We ran r²SCAN+rVV10 on Sn replacing Zn (site 1 of 2) in CaNi2Zn3 (P6/mmm) (5.56% Sn doping) and found that its density of states within about 0.4 eV of the Fermi level is 0.450 states/eV per atom. We ran WC on Hg replacing Zn in CaZnIn5 (P4/mmm) (1-in-4 replacement) and found that its density of states within about 0.4 eV of the Fermi level is 0.423 states/eV per atom. We ran HISS on a neutral interstitial B atom in Ti3MoSi4 (Cmc2_1) (32-atom simulation cell) and found that its density of states within about 0.4 eV of the Fermi level is 0.406 states/eV per atom. We ran hybrid DFT (HSE06) on Nb replacing Mg in AlB2-type magnesium diboride (25% Nb doping) and found that its density of states within about 0.4 eV of the Fermi level is 0.204 states/eV per atom. When Y replacing Sc in ScCuZnAl (F-43m) (1-in-8 replacement) is calculated with hybrid DFT (HSE06), the density of states within about 0.4 eV of the Fermi level is 0.245 states/eV per atom. We ran HSE12s on Sr6Y3CdAg5 (Cmmm) (two solute atoms near each other) and found that its density of states within about 0.4 eV of the Fermi level is 0.775 states/eV per atom. We ran hybrid DFT (HSE06) on Hf9TaNb2O3 (P-3m1) and found that its density of states within about 0.4 eV of the Fermi level is 0.392 states/eV per atom. We ran DFT (r2SCAN) on a neutral Pd vacancy (next to 5 Hf, 3 Pd and 4 Si) in HfPdSi (P2_1/m) (36-atom simulation cell) and found that its density of states within about 0.4 eV of the Fermi level is 0.302 states/eV per atom. We ran DFT (r2SCAN) on a neutral Ta vacancy (site 3 of 4) in Ta8Nb5 (P-1) (26-atom simulation cell) and found that its density of states within about 0.4 eV of the Fermi level is 1.283 states/eV per atom. When Sn substituting for Sb (site 2 of 3) in Ga4PSb3 (R3m) (1 in 12) is calculated with r²SCAN+SOC, the density of states within about 0.4 eV of the Fermi level is 0.114 states/eV per atom. When Bi replacing Sb in CaPtSb (Pnma) (1-in-8 replacement) is calculated with v2-sregTM, the density of states within about 0.4 eV of the Fermi level is 0.387 states/eV per atom. When a neutral W antisite on the Mo site (site 2 of 2) in WTiMo2S8 (P3m1) (36-atom simulation cell) is calculated with r²SCAN+D3(BJ), the density of states within about 0.4 eV of the Fermi level is 0.143 states/eV per atom.